When Zr2MoN3 (P-3m1) (-2.4% uniaxial strain along [0001], other dimensions held) is calculated with LDA, the density of states within about 0.2 eV of the Fermi level is 0.498 states/eV per atom.
We ran rev-vdW-DF2 on a sheet of TiMoTe4 (-1% uniaxial strain along a shortest lattice vector) and found that its density of states within about 0.2 eV of the Fermi level is 0.635 states/eV per atom.
When Ti3CrN (Pm-3m) (at 1.5 GPa) is calculated with RPBE, the density of states within about 0.2 eV of the Fermi level is 1.004 states/eV per atom, the spin polarisation near the Fermi level is 11.79 % and the largest spin moment on one atom is 2.058 μB.
We ran r2SCAN on NiMo₂ (Fm3̄m, #225) and found that its density of states within about 0.2 eV of the Fermi level is 1.212 states/eV per atom and its mean Fermi velocity is 3.659 10⁵ m/s.
We ran PBE on PdAu (R3̄m, #166) (+0.8% biaxial strain in the (0001) plane) and found that its density of states within about 0.2 eV of the Fermi level is 0.661 states/eV per atom, its mean Fermi velocity is 4.915 10⁵ m/s, its energy relative to the unstrained cell is 1.459 meV/atom and its mean in-plane stress, positive in tension is 1.685 GPa.
We ran SCAN on A7 Sb (remark: doubtful) and found that its density of states within about 0.2 eV of the Fermi level is 0.059 states/eV per atom.
We ran PBEsol on Li2AuGa (F-43m) and found that its density of states within about 0.2 eV of the Fermi level is 0.295 states/eV per atom, its mean Fermi velocity is 10.42 10⁵ m/s, its Drude plasma energy (mean over directions) is 7.704 eV and its resistivity times mean free path, ρλ (mean over directions) is 8.935 10⁻¹⁶ Ω m².
We ran BLYP on SrMnO₃ (Pm3̄m, #221) (on the lattice of SrVO3) (remark: doubtful) and found that its density of states within about 0.2 eV of the Fermi level is 0.307 states/eV per atom and its spin polarisation near the Fermi level is 68.24 %.
When HfTaN₂ (P6̄m2, #187) (+1.5% uniaxial strain along [0001]) is calculated with RPBE+SOC, the density of states within about 0.2 eV of the Fermi level is 0.298 states/eV per atom and the mean Fermi velocity is 4.999 10⁵ m/s.
We ran LAK on OsIrSe₄ (P2/m, #10) and found that its density of states within about 0.2 eV of the Fermi level is 0.934 states/eV per atom.
When TiWN₂ (P6̄m2, #187) (at 7.5 GPa) is calculated with PBE, the density of states within about 0.2 eV of the Fermi level is 0.453 states/eV per atom and the mean Fermi velocity is 2.563 10⁵ m/s.
When RbCuGaN2 (P-4m2) is calculated with PBE, the density of states within about 0.2 eV of the Fermi level is 0.410 states/eV per atom, the spin polarisation near the Fermi level is 13.94 % and the largest spin moment on one atom is 0.373 μB.